Q: What does BEEF-vdW give for the (110) surface plane of Hf2RuRh [Fm-3m, cubic] (4.6 Å film) (remark: doubtful)?
A: The density of states within about 0.2 eV of the Fermi level is 0.690 states/eV per atom.

Q: What does DFT-LDA give for the (100) surface of CaPd2SiP [I4mm] (8.2 Å film)?
A: The density of states within about 0.2 eV of the Fermi level is 0.515 states/eV per atom.

Q: What does GGA-PBEsol give for a (11-20) thin film of Ru2Co2NiAl5 (about 8 Å thick (on the ordered crystal's own axes), with Ga for the outermost Al)?
A: The density of states within about 0.2 eV of the Fermi level is 0.681 states/eV per atom.

Task: estimate the HSE result for the (10-10) surface plane of Mg6PtAg2 [P-3m1, trigonal] (12.2 Å film) (remark: doubtful).
Answer: density of states within about 0.2 eV of the Fermi level 0.264 states/eV per atom

Task: estimate the r²SCAN+SOC result for the (11-20) surface plane of BaSrZnAl [R3m, rhombohedral] (4.5 Å film).
Answer: density of states within about 0.2 eV of the Fermi level 1.015 states/eV per atom

Task: estimate the GGA-PBEsol result for the (100) surface of LaRhNiP2 [P4/nmm] (10.2 Å film).
Answer: density of states within about 0.2 eV of the Fermi level 0.480 states/eV per atom

Task: estimate the TASK result for the (110) surface of YAuAgAl [F-43m] (9.5 Å film).
Answer: density of states within about 0.2 eV of the Fermi level 0.402 states/eV per atom

Task: estimate the DFT-LDA result for the (010) surface plane of ordered InAs0.25Sb0.75 [C2/m, monoclinic] (4.2 Å film) (remark: doubtful).
Answer: density of states within about 0.2 eV of the Fermi level 0.389 states/eV per atom